Formula	Space group	System	Functional	Remark	N(EF) [states/(eV atom)]
nickel monoaluminide	No. 221	carbon atoms inserted at random interstitial positions, c = 6.1/100 per lattice site, initialized at the position found in a DFT site search	PBEsol	the interstitials may not be on their most stable site; many interstitials left their starting site; a cell changed shape, which a film might not allow; not fully relaxed	0.37